orthorhombic CuPtSbSe₃ (space group P2₁2₁2₁); r2SCAN; electrons per atom (filled shells, Sb 5p) 2.6; electrons per atom (filled shells, Se 4p) 4.5; band centre from the valence band top (filled shells, Se 4p) -3.64 eV